Formula, Symmetry, System, Functional, Remark, Result
WIrRh2, "Amm2, no. 38", "molybdenum-on-tungsten substitution (site 2 of 2), substitution level 1/8", SCAN+rVV10, doubtful: it includes the strain energy of another functional's geometry, ΔE_sub 0.03 eV
Sr2AgGa3, "Fmmm, no. 69", "aluminum-on-gallium substitution (site 1 of 2), substitution level 1/18", SevenNet-l3i5 (machine-learned potential), doubtful: it relaxed to a cell whose proportions differ from the given one's by over 8%, ΔE_sub 0.38 eV
Mn3Si2Te6, "P-31c, no. 163", "neutral tellurium on the silicon site, 44-atom supercell, elemental reference states", HSE06, not the ground state; doubtful: it includes the strain energy of another functional's geometry, defect formation enthalpy ΔHf 1.71 eV
ScNbAs, "P4/nmm, no. 129", "tin-on-niobium substitution, substitution level 1/8", mBEEF, -, electronic density of states near the Fermi level (within about 0.4 eV) 0.603 states/eV per atom
NbSn, Cmcm, "(001) surface, 17.7 Å film", HSE06, doubtful: it includes the strain energy of another functional's geometry, surface formation energy 1.92 J m⁻²
ZnP2(1 0 0) surface, "Pna2_1, no. 33", 4.6 Å thick film, WC, -, electron affinity 3.45 eV
SrPd2Ge2(1 0 0) surface, "I4/mmm, no. 139", 4.4 Å thick film, PBEsol, -, workfunction 3.74 eV
SrB2F8, "C2/m, no. 12", "aluminum-on-boron substitution, substitution level 1/8", r2SCAN+D3(BJ)-ATM, -, ΔE_sub -1.98 eV
Ga2Al3P5(1 0 0) surface, "C2, no. 5", 4.3 Å thick film, PBEsol, -, surface formation energy 1.17 J m⁻²
Sc5Bi2Sb2Te, C2/m, -, MACE-MPA-0 (machine-learned potential), -, cell volume per atom 26.3 Å3/atom
CsPdTe(0 1 0) surface, "C2/m, no. 12", 6.9 Å thick film, r2SCAN, -, mean nearest-neighbour (NN) spacing 2.898 Å; slab thickness between the outermost nuclei 4.961 Å; minimum interatomic distance 2.549 Å
Sc3RuAl3Sn2(10-10) surface, "P-62m, no. 189", 12.0 Å thick film, r2SCAN+rVV10, -, surface formation energy 1.37 J m⁻²